r²SCAN with HSE06's shift gives Si₀.₇₉B₀.₁N₀.₁₁ glass (2.330 g/cm3) (remark: a learned potential made the glass; this method failed a lab check: refractive index) a RI at 633 nm of 3.818.
r²SCAN with HSE06's shift gives SiO₂-La₂O₃-Al₂O₃ glass (23 mol% La₂O₃ and 8.6 mol% Al₂O₃, balance SiO₂) (remark: a learned potential made the glass) a RI at 633 nm of 1.738.
r²SCAN with HSE06's shift gives amorphous La50Si50 oxide (remark: a learned potential made the glass) a RI at 633 nm of 1.819.
r²SCAN with HSE06's shift predicts that In₂O₃-SnO₂-ZnO-SiO₂ glass (35.1 mol% In₂O₃, 14.9 mol% ZnO and 9.5 mol% SiO₂, balance SnO₂) (remark: a learned potential made the glass) has a RI at 633 nm of 2.058.
r²SCAN with HSE06's shift gives In₂O₃-MgO-SnO₂ glass (37.5 mol% SnO₂ and 25 mol% In₂O₃, balance MgO) (remark: a learned potential made the glass) a RI at 633 nm of 2.000.
r²SCAN with HSE06's shift gives ZnO-SnO₂-ZrO₂ glass (39 mol% SnO₂ and 13 mol% ZrO₂, balance ZnO) (remark: a learned potential made the glass) a RI at 633 nm of 2.072.
r²SCAN with HSE06's shift gives Al₂O₃-SiO₂-La₂O₃ glass (31.8 mol% Al₂O₃ and 19.7 mol% La₂O₃, balance SiO₂) (remark: a learned potential made the glass) a RI at 633 nm of 1.733.
r²SCAN with HSE06's shift gives Si₀.₈₃N₀.₁₇ glass (2.543 g/cm3) (remark: a learned potential made the glass; this method failed a lab check: refractive index) a RI at 633 nm of 3.821.
r²SCAN with HSE06's shift predicts that ZnO-Ga₂O₃-SnO₂-SiO₂ glass (24 mol% SnO₂, 14.3 mol% Ga₂O₃ and 13.7 mol% SiO₂, balance ZnO) (remark: a learned potential made the glass) has a RI at 633 nm of 1.899.
r²SCAN with HSE06's shift predicts that Ga₀.₃₉Sn₀.₃₂In₀.₂₉O₁.₆₆ glass (remark: a learned potential made the glass) has a RI at 633 nm of 2.025.
r²SCAN with HSE06's shift gives Si₀.₅₇Al₀.₂₄La₀.₁₉O₁.₆₃N₀.₁ glass (remark: a learned potential made the glass) a RI at 633 nm of 1.657.
r²SCAN with HSE06's shift gives amorphous 52ZnO–48SnO2 (mol%) (remark: a learned potential made the glass) a RI at 633 nm of 2.076.
r²SCAN with HSE06's shift gives amorphous Zn62Sn23In15 oxide (remark: a learned potential made the glass) a RI at 633 nm of 2.099.
r²SCAN with HSE06's shift gives SnO₂/Ga₂O₃-doped ZnO glass (14.6 mol% SnO₂ and 4.2 mol% Ga₂O₃) (remark: a learned potential made the glass) a RI at 633 nm of 2.076.
r²SCAN with HSE06's shift predicts that ZnO-In₂O₃-ZrO₂ glass (21.2 mol% In₂O₃ and 13.3 mol% ZrO₂, balance ZnO) (remark: a learned potential made the glass) has a RI at 633 nm of 2.098.
r²SCAN with HSE06's shift predicts that SiO₂/SnO₂-doped In₂O₃ glass (10.7 mol% SiO₂ and 10.7 mol% SnO₂) (remark: a learned potential made the glass) has a RI at 633 nm of 2.090.
r²SCAN with HSE06's shift predicts that In₀.₅₁Ga₀.₃₁Sn₀.₁₈O₁.₅₉ glass (remark: a learned potential made the glass) has a RI at 633 nm of 2.060.
r²SCAN with HSE06's shift predicts that amorphous In76Si24 oxide (remark: a learned potential made the glass) has a RI at 633 nm of 1.939.
r²SCAN with HSE06's shift predicts that amorphous In81Si19 oxide (remark: a learned potential made the glass) has a RI at 633 nm of 1.998.
r²SCAN with HSE06's shift predicts that amorphous Zn52In29Si19 oxide (remark: a learned potential made the glass) has a RI at 633 nm of 1.936.
r²SCAN with HSE06's shift gives Sn₀.₆₅In₀.₂₄Zn₀.₁₁O₁.₇₇ glass (remark: a learned potential made the glass) a RI at 633 nm of 2.082.
r²SCAN with HSE06's shift predicts that Ga₂O₃/WO₃-doped ZnO glass (13 mol% Ga₂O₃ and 10.2 mol% WO₃) (remark: a learned potential made the glass) has a RI at 633 nm of 2.002.
r²SCAN with HSE06's shift gives amorphous Sn38In35Si27 oxide (remark: a learned potential made the glass) a RI at 633 nm of 1.926.
r²SCAN with HSE06's shift gives SnO₂-Al₂O₃-In₂O₃ glass (14.6 mol% Al₂O₃ and 12 mol% In₂O₃, balance SnO₂) (remark: a learned potential made the glass) a RI at 633 nm of 2.014.